Compound	Space group	Theory	Result
Ga2SiTe5	P42/m	r²SCAN+rVV10	volume 31.9 Å³ per atom
Y$_6$S$_{11}$	P2/c, No. 13	r²SCAN+rVV10	density 4.09 g/cm³; cohesive energy 5.58 eV/atom